Calculated properties

Compound; Space group; Case; Theory; Result
ordered Sc0.6Ga0.2Al0.2N; No. 160; +3% [0001] uniaxial strain; DFT (r2SCAN); "a 3.288 Å; lattice parameter c 42.33 Å; crystallographic density Dx 3.791 g/cm^3; mean nearest-neighbour (NN) spacing 2.017 Å; shortest bond length from N to its first coordination sphere 1.917 Å; longest N bond length in the first coordination shell 2.163 Å"
Ba3Mg3Sb2AsH3; No. 146; -; PET-MAD-S 1.6 (machine-learned potential); volume per atom 24.8 Å3/atom
GeHfO3; No. 160; -; SG4; hole eff. mass (directional harmonic avg.) 1.372 m_0
Ga2BAlN3As; No. 6; -; DFT (r2SCAN); calculated band gap 0.50 eV